Simulation summary

Calculations on cubic Cu3V4YO12 (space group No. 204) with r2SCAN yield an electronic density of states near the Fermi level (within about 0.4 eV) of 0.348 states/eV per atom, a spin polarization P close to the Fermi level of 98.64 % and a max. atomic spin moment m_s of 0.924 Bohr magnetons.